Within LC-ωPBE-D3(BJ)/SMD//B3LYP-D4 with no outer waters, the aqueous conversion of [Ce(HO2)3(H2O)4]⁺ (roughly bicapped square antiprismatic, singlet, ligand bound by 3 O and 3 OH, protonated at coordinated O ×3) to [Ce(HO2)3(H2O)3]⁺ (tricapped trigonal prismatic, singlet, ligand bound by 3 O and 3 OH, protonated at coordinated O ×3) (balanced by liquid water; ligand, in any protonation state: peroxide) (remark: not checked against measurements) is found to have a standard Gibbs energy change at 25 °C of -6.6 kJ/mol.

Within ωB97M-V/SMD//B3LYP-D4 with no outer waters, the aqueous conversion of [Zn(C3H6NO2)(H2O)4]⁺ (octahedral, singlet, ligand bound by 1 amine N and 1 carboxyl O) to [Zn(C3H6NO2)(H2O)3]⁺ (trigonal bipyramidal, singlet, ligand bound by 1 amine N and 1 carboxyl O) (balanced by liquid water; ligand, in any protonation state: β-alaninate) (remark: not checked against measurements) is found to have a standard Gibbs energy change at 25 °C of 7.3 kJ/mol.

Within ωB97M-V/SMD//B3LYP-D4 with no outer waters, the aqueous conversion of [Fe(CH2O2)(OH)(H2O)4]²⁺ (octahedral, sextet, ligand bound by 1 carboxyl O, protonated at carboxyl O) to [Fe(CHO2)(H2O)5]²⁺ (octahedral, sextet, ligand bound by 1 carboxyl O) (balanced by liquid water; ligand, in any protonation state: formate) (remark: not checked against measurements) is found to have a standard Gibbs energy change at 25 °C of -3.5 kJ/mol.

Within LC-ωPBE-D3(BJ)/SMD//B3LYP-D4 with no outer waters, the aqueous conversion of [Bi(SO4)(H2O)6]⁺ (capped trigonal prismatic, singlet, ligand bound by 1 sulfuryl O) to [Bi(SO4)(H2O)6]⁺ (square antiprismatic, singlet, ligand bound by 2 sulfuryl O) (ligand, in any protonation state: sulfate) (remark: not checked against measurements) is found to have a standard Gibbs energy change at 25 °C of 4.3 kJ/mol.

Within ωB97M-V/SMD//B3LYP-D4 with no outer waters, the aqueous conversion of [Zn(SO4)2(H2O)4]²⁻ (octahedral, singlet, ligand bound by 2 sulfuryl O) to [Zn(SO4)2(H2O)3]²⁻ (square pyramidal, singlet, ligand bound by 2 sulfuryl O) (balanced by liquid water; ligand, in any protonation state: sulfate) (remark: not checked against measurements) is found to have a standard Gibbs energy change at 25 °C of 3.9 kJ/mol.

Within ωB97M-V/SMD//B3LYP-D4 with no outer waters, the aqueous conversion of [MoF3(OH)2(H2O)]⁻ (distorted octahedral, triplet) to [MoOF3(H2O)2]⁻ (octahedral, singlet) (any H2O consumed or released counted as liquid water) (remark: not checked against measurements) is found to have a standard Gibbs energy change at 25 °C of 42.7 kJ/mol.

Within r2SCAN-D4/SMD//B3LYP-D4 with no outer waters, the aqueous conversion of [CeF4(H2O)2]⁻ (distorted octahedral, doublet) to [CeF4(H2O)]⁻ (trigonal bipyramidal, doublet) (any H2O consumed or released counted as liquid water) (remark: not checked against measurements; Ce's f orbital was held fixed, which can move it by several kJ/mol) is found to have a standard Gibbs energy change at 25 °C of -2.3 kJ/mol.

the aqueous conversion of [CoCl5(H2O)]²⁻ (octahedral, singlet) to [CoCl5]²⁻ (trigonal bipyramidal, quintet) (any H2O consumed or released counted as liquid water) was studied in ωB97M-V/SMD//B3LYP-D4 with 12 explicit outer waters and a learned potential's vibrations (remark: not checked against measurements; unsure by about 10 kJ/mol; a species may have a lower form; a closed shell was kept, though an open one is lower), where its standard Gibbs energy change at 25 °C equals 17.0 kJ/mol.

the aqueous conversion of [Si(C6H6O7)(OH)2(H2O)] (trigonal bipyramidal, singlet, ligand bound by 1 alcohol O and 1 carboxyl O, protonated at carboxyl O ×2) to [Si(C6H6O7)(OH)2] (tetrahedral, singlet, ligand bound by 1 alcohol O and 1 carboxyl O, protonated at carboxyl O ×2) (balanced by liquid water; ligand, in any protonation state: citrate) was studied in r2SCAN-D4/SMD//B3LYP-D4 with no outer waters (remark: not checked against measurements), where its standard Gibbs energy change at 25 °C equals -14.8 kJ/mol.

Within r2SCAN-D4/SMD//B3LYP-D4 with no outer waters, the aqueous conversion of [RuF4(H2O)2]⁻ (octahedral, doublet) to [RuF4]⁻ (square planar, quartet) (any H2O consumed or released counted as liquid water) (remark: not checked against measurements) is found to have a standard Gibbs energy change at 25 °C of -12.3 kJ/mol.

the aqueous conversion of [Hf(H3SiO4)2(OH)2(H2O)2] (octahedral, singlet, ligand bound by 2 O, protonated at O ×6) to [Hf(H3SiO4)2(OH)2(H2O)] (trigonal bipyramidal, singlet, ligand bound by 2 O, protonated at O ×6) (balanced by liquid water; ligand, in any protonation state: silicate) was studied in ωB97M-V/SMD//B3LYP-D4 with no outer waters (remark: not checked against measurements), where its standard Gibbs energy change at 25 °C equals 23.9 kJ/mol.

Within PBE0-D3(BJ)/SMD//B3LYP-D4 with no outer waters, the aqueous conversion of [RuOF3(OH)(H2O)] (distorted octahedral, singlet) to [RuOF3(OH)] (trigonal bipyramidal, singlet) (balanced by liquid water) (remark: not checked against measurements) is found to have a standard Gibbs energy change at 25 °C of -10.1 kJ/mol.